crystal	space group	case	lab value	theory	result
monoclinic KLuZrSe4	No. 10	-	-	DFT (r2SCAN)	volumetric mass density 4.81 g/cm^3; energy relative to competing phases -9 meV per atom; cohesive energy of the solid 4.82 eV per atom
SrAlSnH	P3m1	-	-	hybrid DFT (HSE06)	theoretical direct gap Eg^dir 1.63 eV
Zn2GeSiAs4	I-4	-	-	r2SCAN+rVV10	heavier-carrier mean m* 0.35 m0
Ho2O3	C2/m	-	Ho2O3 (cubic, Ia-3): density = 8.36 g/cm³	DFT (r2SCAN)	volumetric mass density 9.36 g/cm^3; energy relative to competing phases 30 meV per atom
hexagonal zirconium trichloride	No. 189	-	-	DFT (r2SCAN)	ε∞ 7.99
tetragonal Li2NiH5	No. 123	-	-	DFT (r2SCAN)	average volume per atom 8 Å3/atom
KMgH3	Pm-3m	-	-	DFT (r2SCAN)	theoretical electronic band gap 3.2 eV
AuAsTe4	P2/m	-	-	DFT (PBEsol)	formation energy per atom 0.0 eV per atom
cubic LiSnSb	No. 216	wavelength: 300, thickness: 10	-	PBEsol, from the optical spectrum	ωp,intra 2.11 eV
NaEuSnF6	P3	-	-	r2SCAN+rVV10	formation energy per atom -3.3 eV per atom
joséite-B (Bi4Te2S)	-	-	-	vdW-DF-cx	formation energy per atom -0.2 eV per atom
tetragonal MgRhH	No. 123	-	-	r2SCAN+rVV10	net spin moment 0.0 μB/atom